DFT results

ZrAuGa [F-43m, #216], (110) surface, slab thickness = 13.2 Å | DFT (PBEsol) | γ_surf: 1.93 J m⁻²
ordered HfS₁.₄Se₀.₆ [Cm, #8] | HSE06+D3(BJ) | computed minimum direct energy gap: 1.702 eV | directionally averaged hole effective mass (harmonic mean): 0.441 m₀
LaCo3CuC [P6/mmm], N substituting for C, 1 in 6 | DFT (PBEsol) | substitution energy E_sub: -0.37 eV
MgScNi [P-62m, #189], (10-10) surface, slab thickness = 12.1 Å | hybrid DFT (HSE06) | vacuum work function: 3.41 eV
Ga₆N₃P₂As [Pm, #6], neutral nitrogen monovacancy (site 2 of 3), calculated in a cell of 24 atoms | DFT-LDA | density of states N(E) averaged over approximately EF ± 0.4 eV: 0.127 states/eV per atom
PbB4O7 [Pmn21], In substituting for Pb, 1 in 4 | DFT-LDA | total spin moment per cell: 0.991 μ_B | largest on-site spin moment: 0.444 μ_B
LaNi₂Ga [R-3m, #166], (11-20) surface, slab thickness = 12.4 Å | HSEsol | density of states N(E) averaged over approximately EF ± 0.2 eV: 0.514 states/eV per atom
HfTi₆Sn₄ [R-3m, #166], (10-11) surface, slab thickness = 9.5 Å | HISS | density of states N(E) averaged over approximately EF ± 0.2 eV: 0.532 states/eV per atom
CaRhBi2 [P4/nmm], Cd substituting for Bi (8-fold site), 1 in 16 | DFT (r2SCAN) | density of states N(E) averaged over approximately EF ± 0.4 eV: 0.555 states/eV per atom
GaAl₆N₇ [Imm2, #44], carbon substituting for nitrogen (site 1 of 4), doped with 14.3% carbon | DFT (r2SCAN) | unit-cell parameter a: 3.067 Å | cell length b: 21.86 Å | c: 4.518 Å | average distance from the dopant site to its 4 nearest neighbors: 2.007 Å | lattice volume change on a per-atom basis: 2.513 %
YScAs2O8 [I-4m2], neutral As vacancy (site 1 of 2), 36-atom cell | r2SCAN+rVV10 | total spin moment per cell: 5 μ_B | largest on-site spin moment: 1.102 μ_B
CuHfNS [R-3m, #166], (11-20) surface, slab thickness = 5.4 Å | HSE12 | computed band-gap energy: 1.71 eV
CaLaPd4Ge2 [P-6m2], (11-20) surface, 10.9 Å film | DFT (PBEsol) | vacuum work function: 3.76 eV
Ru2CoCuAl2 [P4/mmm], (101) surface, 8.3 Å film | r2SCAN+rVV10 | density of states N(E) averaged over approximately EF ± 0.2 eV: 0.974 states/eV per atom
Ti3Ni3GeSi2, (10-10) film, about 10 Å thick (on the ordered crystal's own axes), with V for the outermost Si | DFT (r2SCAN) | net magnetic moment μ: 0.42 μ_B/atom
Zn₂Cu₃NiSe₈ [Imm2, #44] | DFT (PBEsol) | ΔEf: -0.14 eV per atom
WAs [Cmcm, #63] | PET-OMAD-S (machine-learned potential) | volume: 15.7 Å³/atom
Y₅Pd₄Ga [P4/mmm, #123], (110) surface, slab thickness = 4.9 Å | hybrid DFT (HSE06) (remark: doubtful: it includes the strain energy of another functional's geometry) | γ_surf: 1.04 J m⁻²
Ba2MgAl3Ge4 [P-4m2], neutral Ge vacancy (site 2 of 3), 30-atom cell, from the pure elements | hybrid DFT (HSE06) (remark: doubtful: it includes the strain energy of another functional's geometry) | formation enthalpy: 0.64 eV
IrCo₂Ga [F-43m, #216], gold substituting for cobalt (next to 4 Co and 4 Ir), 1/16 substitution | DFT (r2SCAN) (remark: doubtful: it includes the strain energy of another functional's geometry) | substitution energy E_sub: 1.13 eV
Co2AgCu [P3m1], Li substituting for Cu (next to 3 Ag and 9 Cu), 11.1% Li | DFT (PBEsol) | density of states N(E) averaged over approximately EF ± 0.4 eV: 0.776 states/eV per atom | spin polarization near the Fermi level: -54.19 % | total spin moment per cell: 28.96 μ_B | largest on-site spin moment: 1.700 μ_B
Sc₃Pd₂Zn [P4/mmm, #123], (110) surface, slab thickness = 7.0 Å | DFT (r2SCAN) | γ_surf: 1.36 J m⁻²
Cu₇Zn₂Ga₂ [Imm2, #44], (010) surface, slab thickness = 5.4 Å | DFT-LDA | vacuum work function: 4.61 eV
NaBiHf2O6 [C2/m], Lu substituting for Hf, 1 in 6 | DFT (r2SCAN) (remark: doubtful) | substitution energy E_sub: 1.86 eV
wolframite-type GaTaO₄ [P2/c, #13], (001) surface, slab thickness = 7.4 Å | DFT (r2SCAN) | ionization energy: 7.07 eV
alpha-Zn₃V₂O₈, gold substituting for zinc (site 2 of 2), 1/6 substitution | r2SCAN+D3(BJ)-ATM | total spin moment per cell: 1 μ_B | largest on-site spin moment: 0.499 μ_B
MgPb₂SnSe₄ [P-1, #2], chlorine substituting for selenium (next to 1 Mg, 3 Pb and 2 Sn), 1/16 substitution | LAK (remark: doubtful: it includes the strain energy of another functional's geometry) | substitution energy E_sub: -0.36 eV
delafossite PtCoO₂, rhenium substituting for cobalt, 1/7 substitution | BEEF-vdW | largest on-site spin moment: 2.043 μ_B
Fe₆CoNi [R-3m, #166], neutral nickel-on-iron antisite defect (next to 3 Co, 4 Fe and 1 Ni), 32-atom supercell, referenced to the pure elements | r2SCAN+rVV10 | formation enthalpy: 0.48 eV
ThBrCl [P2₁/m, #11], free-standing 2D crystal, layer number N = 1 | r2SCAN+D3(BJ) | mean nearest-neighbour (NN) spacing: 2.938 Å | thickness d from the bottommost to the topmost atom: 4.354 Å | unit-cell parameter a: 3.629 Å | cell length b: 6.297 Å
ordered GaSe₀.₅S₀.₅ [Cm, #8], free-standing 2D crystal, thickness of 2 layers | PBEsol+D3(BJ) (remark: doubtful) | electron affinity: 3.81 eV
Sr4PbO5 [I4] | r2SCAN0 | computed widest DOS gap near the Fermi level EF: 4.722 eV | computed occupied-unoccupied gap: 4.722 eV